First-principles data

| Crystal | Symmetry | expt. | Functional | Result |
|---|---|---|---|---|
| orthorhombic Y2RhPtGa2 | #31 | - | GGA-PBE | magnetic moment 0.00 μB/atom |
| BiO2 | C2/c | - | GGA-PBE | bulk modulus 72 GPa |
| triclinic TaMoTcTe6 | #1 | - | DD-r2SCANH with spin-orbit coupling | calculated band gap 0.69 eV |
| rock-salt CsH | Fm-3m | density = 3.42 g/cm³ (rock salt, direct determination), cohesive energy = 1.79 eV per atom (298 K) | GGA-PBE | density 3.34 g/cm³; energy above competing phases -161 meV/atom; cohesive energy 1.65 eV/atom |
| rhombohedral Cs4Mn3V4O15 | #148 | - | r2SCAN+U | density 3.72 g/cm³; energy above competing phases 38 meV/atom |
| Mn2BS4 | Fd-3m | - | GGA-PBE | magnetic moment 0.43 μB/atom |
| K2RuSe2 | Immm | - | r²SCAN | magnetic moment 0.00 μB/atom |
| orthorhombic Li4Mn2ZnGeAs2 | #44 | - | r²SCAN | magnetic moment 0.00 μB/atom |
| cubic LiNiCuSn | #216 | - | r²SCAN | magnetic moment 0.00 μB/atom |
| Ca2Fe3As4 | Ibam | - | r²SCAN | largest atomic moment 2.78 μB; magnetisation 0.15 T; size of the spin polarisation at Fermi level 34 %; lead of parallel spins over the best other order -123 meV per magnetic atom |
| tetragonal TlCu2PtO4 | #139 | - | r2SCAN+rVV10 | density 9.51 g/cm³; energy above competing phases 37 meV/atom; cohesive energy 4.26 eV/atom; states at Fermi level 0.09 per eV per atom |
| tetragonal SmIr4B4 | #86 | - | GGA-PBE | formation energy -0.56 eV/atom |